## tungsten monocarbide (P-6m2), rhodium replacing carbon, chemical-potential range limited by precipitation of the pure elements or by vacancies forming spontaneously, without other compounds as competing phases
r²SCAN results
remark: not checked against measurements
heat of solution of bulk rhodium at the W-rich limit: 7.07 eV
heat of solution of bulk rhodium at the C-rich limit: 7.53 eV

## tungsten silicide (I4/mmm), iridium interstitial
RPBE on r2SCAN geometries results
remark: not checked against measurements; may not be converged with the cell's size
heat of solution of Ir from bulk iridium: 4.06 eV

## titanium carbosilicide (P6_3/mmc), sodium replacing silicon
PBEsol on r2SCAN geometries results
remark: not checked against measurements
dissolution energy of Na with elemental bulk Na and Si as reference states: 3.14 eV

## molybdenum mononitride (Pnma), palladium replacing molybdenum, chemical-potential range limited by precipitation of the pure elements or by vacancies forming spontaneously, without other compounds as competing phases
r²SCAN results
remark: not checked against measurements; the perfect host can distort, which makes this less sure
heat of solution of bulk palladium at the Mo-rich limit: 2.99 eV
heat of solution of bulk palladium at the N-rich limit: 1.97 eV

## W2C (P-31m), Cl trapped at a vacancy of W, Cl next to 3 W and 5 C, host C displaced off the lattice sites, including the vacancy's formation, Cl taken from Cl2 gas, removed W referred to the pure element
PBEsol on rescaled r2SCAN geometries results
remark: not checked against measurements
dissolution energy neglecting zero-point vibrations: 3.08 eV
ZPE-corrected solution energy (ZPE from r2SCAN): 3.12 eV

## RhSi (Pnma), interstitial He, most stable site, He next to 4 Si and 5 Rh, He taken from He gas
PBEsol on rescaled r2SCAN geometries results
remark: not checked against measurements
dissolution energy neglecting zero-point vibrations: 3.59 eV
ZPE-corrected solution energy (ZPE from r2SCAN): 3.72 eV

## WN (Pm-3m), Os on W's site, rich limits set by the pure elements or spontaneous vacancies, ignoring other compounds
RPBE on r2SCAN geometries results
remark: not checked against measurements
heat of solution of bulk osmium at the W-rich limit: 1.69 eV
heat of solution of bulk osmium at the N-rich limit: 1.21 eV

## dinickel silicide (Pnma), beryllium replacing silicon, chemical-potential range limited by precipitation of the pure elements or by vacancies forming spontaneously, without other compounds as competing phases
RPBE on r2SCAN geometries results
remark: not checked against measurements
heat of solution of bulk beryllium at the Ni-rich limit: -1.22 eV
heat of solution of bulk beryllium at the Si-rich limit: 0.32 eV